DFT results

P6_3mc ZnO, (0001) thin film under -3% biaxial strain by r2SCAN+rVV10 (remark: not checked against measurements) -> static permittivity perpendicular to c (at fixed strain) 8.40, static permittivity along c (at fixed strain) 8.94